(101)-oriented Pt$_2$AgZn$_2$ surface [No. 127], 10.5 Å film
functional: HSEsol
remark: doubtful: it includes the strain energy of another functional's geometry
E$_{surf}$: 1.71 J/m^2

(010)-oriented Nb$_3$AsP$_2$ surface [No. 43], 14.3 Å film
functional: BEEF-vdW
remark: doubtful: it includes the strain energy of another functional's geometry
E$_{surf}$: 2.01 J/m^2